Computed values

r2SCAN + spin-orbit coupling run on Ca5MnCl12 in C2/m finished: magnetic anisotropy constant = 0.00 MJ/m³, magnetic anisotropy energy = 0.00 meV per magnetic atom, spin magnetisation = 0.12 T